Calculated properties

[r²SCAN] N in an interstitial site of the (114) symmetric tilt grain boundary about [1-10] in C11b WSi2, most favorable segregation site, 1 solute per 0.82 nm²: d_min(N-Si) at the N solute = 1.81 Å, d_min(N-W) at the N solute = 2.24 Å, net Bader charge of the N solute = -2.20 e, Voronoi polyhedral volume of the N solute atom = 9.6 Å^3
[HSE06] oxygen vacancy with 2 incorporated hydrogen atoms near the interface of amorphous HfO2 on amorphous In2O3, distance from interface 1 into the amorphous HfO2: 0.0 Å (remark: one site in one model): M_tot (spin) for charge state +2 = 0.00 μ_B
[r²SCAN] threefold-coordinated Si with two C and one N neighbours and an unpaired dangling bond, near the nitrided SiO2/4H-SiC(11-20) interface, 0.6 Å into the 4H-SiC from interface 2, total charge 0, reaction: Si-H → bare Si + H on a nearby anion (remark: one path at one site in one model; only H's modes are counted; the same calculation in HSE06 missed its lab check): zero-point energy contribution to the forward reaction barrier for hydrogen (¹H) = -0.069 eV, ΔE_ZPE‡ (forward, D) = -0.049 eV, ΔZPE‡_rev (H) = -0.161 eV, ZPVE correction to the reverse reaction barrier with D = -0.114 eV, ZPE correction to the reaction energy (H) = 0.092 eV, ZPE correction to ΔE_rxn with D in place of H = 0.065 eV
[transition-state theory on r2SCAN+rVV10] amorphous HfO2 with 6.7 OH/nm², reaction C4H9S* + H* → BuSH at a full inhibitor layer of butanethiol (bound by BuSH + OH* → C4H9S* + H2O; 3.3 per nm²), slab cell with a surface area of 1.19 nm² (remark: this method missed its lab check on layers' densities and losses; one patch of a glass that a learned potential made): common logarithm of k_des in s⁻¹ for the volatile product at 250 °C = 5.1
[CCSD(T)//PBE0-D3(BJ)] gas-phase reaction BCl2(acac) → BCl2 + acac, acac: acetylacetonato (remark: not checked against measurements): bond dissociation enthalpy at 298 K = 554.9 kJ/mol
[LDA] 2D SnTe (monolayer, SnS prototype), uniaxial strain ε = -2% (zigzag), other in-plane axis fixed, optimized from a polar initial guess (remark: not checked against measurements; it has no polar well): valence band edge E_v relative to the vacuum above the top surface = -3.884 eV, CBM energy referenced to the top-surface vacuum level = -3.609 eV
[vdW-DF2] SiBr4 on clean NiAl(110), 1.08 intact molecules per nm² (remark: the same calculation in r2SCAN+rVV10 missed its lab check; at best metastable, as a reacted form is lower in r2SCAN+rVV10): adsorption energy (negative if bound) = -0.42 eV
[RPBE on rescaled rev-vdW-DF2 geometries] single Ru-for-Co substitution 0.7 Å under the terminating Si plane of CoSi2(111) (remark: the same calculation in rev-vdW-DF2 missed its lab check on pure metals; the thin clean slab is slightly more stable with its upper planes slid; reference state: a whole plane shifted sideways, so it may depend on the slab's size): segregation energy relative to the equivalent site 3.8 Å below the surface (negative if this site is favored) = -0.30 eV
[harmonic transition-state theory on RPBE//rev-vdW-DF2] the reaction CH2CO* → CH2* + CO* on Ru(10-15) (remark: the saddle is mainly another motion than the bond's breaking): log10 k_fwd (s⁻¹) at 200 °C = 11.4, log10 k_fwd (s⁻¹) at 300 °C = 11.8, log10 k_fwd (s⁻¹) at 400 °C = 12.2, log10 of the reverse rate constant in s⁻¹ at 300 °C, per site at unit coverages = 5.6, log10 of the reaction probability per gas-surface collision at 300 °C = 0.0
[r2SCAN+rVV10] SiH2I2 on Si(111) terminated by one CH3 group per surface Si atom, 0.87 intact molecules per nm² (remark: not checked against measurements): adsorption energy (negative if bound) = -0.35 eV
[PBEsol + Boltzmann transport with a constant mean free path] LiPt2 [Fd-3m], r2SCAN structure (remark: the same calculation in r2SCAN missed its lab check): Hall carrier concentration n_H at 295 K (from the magnitude of the mean R_H) = 3.75 ×10²² cm⁻³, Hall mobility at 295 K divided by the mean free path in nm = 1.32 cm² V⁻¹ s⁻¹
[rev-vdW-DF2//r2SCAN+rVV10] AlCl3 adsorbed on GaN(0001), with H on three in four of the top Ga atoms, coverage 0.95 per nm², intact (remark: not checked against measurements; partly dissociated, with a bond stretched by over 18%; the slab has an unscreened polarization field; counts from the monomer, though the vapour can be largely dimers; a bond of the surface opens): adsorption energy (negative if bound) = -2.00 eV
[rev-vdW-DF2] C(C)CHCHCHCH ring adsorbed on Ir(211): adsorbate net charge from Bader charge analysis = -0.39 e, adsorbate-induced work function change, one adsorbate per 1.09 nm² = -0.86 eV, maximum harmonic vibrational wavenumber of the adsorbate = 3121 cm⁻¹
[RPBE-D3//r2SCAN+rVV10] NF3 on partially silylated alpha-cristobalite SiO2(101) with 2.4 OSiMe3 and 2.4 OH per nm², 0.61 intact molecules per nm² (remark: not checked against measurements; one of several forms of this termination; at best metastable, as a reacted form is lower in r2SCAN+rVV10): adsorption energy (negative if bound) = -0.07 eV
[PBEsol] orthorhombic Pca2₁ ZrO2, (111)-oriented film under -1% epitaxial (biaxial) strain, coherent switching by the shift-across (SA) path through Pbcm (remark: the same calculation in r2SCAN+rVV10 missed its lab check; real films switch at far lower fields): intrinsic coercive field for forward switching, from the steepest slope of the energy path = 14.2 MV/cm, E_c,int from the path's maximum slope, backward direction = 14.2 MV/cm
[rev-vdW-DF2//PBE0-D3(BJ)] gas-phase reaction Ru(EtCp)(dmpd) → Ru(cyclo[C(CH2)CHCHCHCH])(dmpd) + CH3, dmpd: 2,4-dimethylpentadienyl (remark: not checked against measurements): molar enthalpy of reaction at 298 K = 318.4 kJ/mol